Calculated properties

Formula	Case	Theory	Remark	d<sub>min</sub>(Zr–O) [angstrom]	Length of the longest zirconium–oxygen bond [angstrom]	r(Zr_surf–Cl_ads) [angstrom]
clean (-111) face of ZrO<sub>2</sub> in the monoclinic phase	surface Zr atom (bonded to 6 O, and to Cl of the adsorbate; 1.4 Å below the adsorbate-free surface's top heavy atom) beside intact adsorbed SiH2Cl2, areal coverage of 0.75 per square nanometer	r2SCAN+rVV10	at best metastable, as a reacted form is lower	2.10	2.18	2.86